First-principles data

Compound	Space group	Theory	Result	experimental value
moganite (silicon(IV) oxide)	-	PBEsol+D3(BJ)	computed energy gap 5.8 eV	SiO2 (amorphous, fused silica): band gap = 8.7 eV
ordered GeS₁.₂₅Se₀.₇₅	P3m1	LDA	average DOS within approximately ±0.4 eV of the Fermi level 0.204 states/eV per atom	-